{"compound": "tetragonal SrPd₂Al₉", "space_group": "I4₁/amd, No. 141", "system": "(100) facet", "method": "DFT (r2SCAN)", "γ_surf [J m-2]": 0.95}
{"compound": "CoCu3Al4", "space_group": "P4/mmm", "system": "(001) surface", "method": "DFT (r2SCAN)", "electron work function [eV]": 4.45}